Computed values

| crystal | symmetry | method | U–F nearest-neighbor distance [Å] | Br–F nearest-neighbor distance [Å] | U–I nearest-neighbor distance [Å] |
|---|---|---|---|---|---|
| UIBrF | R3m | r2SCAN+rVV10 | 2.43 | 3.09 | 3.29 |